| compound | space group | method | remark | result |
|---|---|---|---|---|
| Mn$_{3}$O$_{5}$ | P-1 | r2SCAN+U | the magnetic order is undecided | largest atomic moment 3.47 μB; magnetisation 1.55 T; size of the spin polarisation at Fermi level 100 %; lead of parallel spins over the best other order 2 meV per magnetic atom |
| inverse spinel Co$_{2}$MgO$_{4}$ | Imma | r2SCAN meta-GGA | - | largest atomic moment 2.68 μB; magnetisation 0.00 T; lead of parallel spins over the best other order -39 meV per magnetic atom |
| Cl$_{6}$CoK$_{2}$V | R-3 | r2SCAN+U | - | largest atomic moment 2.69 μB; magnetisation 0.29 T; lead of parallel spins over the best other order 2 meV per magnetic atom |
| Cl$_{6}$CrW | Pmma | r2SCAN+U+rVV10 | - | largest atomic moment 2.71 μB; magnetisation 0.00 T; lead of parallel spins over the best other order -197 meV per magnetic atom |
| Cu$_{3}$Mn$_{3}$P$_{2}$Si | P-62m | r2SCAN meta-GGA | the magnetic order is undecided | largest atomic moment 3.77 μB; magnetisation 0.00 T; size of the spin polarisation at Fermi level 0.0 %; lead of parallel spins over the best other order -207.9 meV per magnetic atom |
| AsMnNi | P4/nmm | r2SCAN+rVV10 | - | largest atomic moment 3.75 μB; magnetisation 0.00 T; size of the spin polarisation at Fermi level 0.0 %; lead of parallel spins over the best other order -55 meV per magnetic atom |
| CGaMn$_{2}$Th | Cmcm | r2SCAN meta-GGA | - | largest atomic moment 2.90 μB; magnetisation 0.00 T; size of the spin polarisation at Fermi level 0.0 %; lead of parallel spins over the best other order -185 meV per magnetic atom |
| ClCrS | F-43m | r2SCAN+rVV10 | - | largest atomic moment 2.79 μB; magnetisation 0.00 T; lead of parallel spins over the best other order -3.8 meV per magnetic atom |
| FeS$_{3}$ | Pnnm | DFT (PBE) | - | largest atomic moment 0.29 μB; magnetisation 0.00 T; size of the spin polarisation at Fermi level 0.0 %; lead of parallel spins over the best other order -1 meV per magnetic atom |
| FeLi$_{2}$NiO$_{4}$ | P2/m | HSE06 hybrid DFT | - | largest atomic moment 4.00 μB; magnetisation 0.00 T; lead of parallel spins over the best other order -1 meV per magnetic atom |
| Br$_{2}$Cl$_{4}$Cu | P-1 | DFT (PBE) | - | largest atomic moment 0.42 μB; magnetisation 0.00 T; lead of parallel spins over the best other order -5.8 meV per magnetic atom |
| Gd$_{4}$SbSe$_{3}$ | I4/mmm | r2SCAN+rVV10 | the magnetic order is undecided | largest atomic moment 7.07 μB; magnetisation 0.00 T; size of the spin polarisation at Fermi level 0.0 %; lead of parallel spins over the best other order -38 meV per magnetic atom |
| GdMgAu | P-62m | r2SCAN+rVV10 | the magnetic order is undecided | largest atomic moment 7.22 μB; magnetisation 1.33 T; size of the spin polarisation at Fermi level 2 %; lead of parallel spins over the best other order 3 meV per magnetic atom |
| FeIr$_{3}$Mn$_{4}$N | P4/mmm | r2SCAN meta-GGA | - | largest atomic moment 3.06 μB; magnetisation 0.31 T; size of the spin polarisation at Fermi level 8 %; lead of parallel spins over the best other order -280 meV per magnetic atom |
| CrK$_{6}$SbTe$_{3}$ | P6$_{3}$mc | r2SCANh | - | largest atomic moment 3.58 μB; magnetisation 0.08 T |
| TlFeO2 | R32 | r2SCAN+U | - | largest atomic moment 3.67 μB; magnetisation 0.00 T; lead of parallel spins over the best other order -316.2 meV per magnetic atom |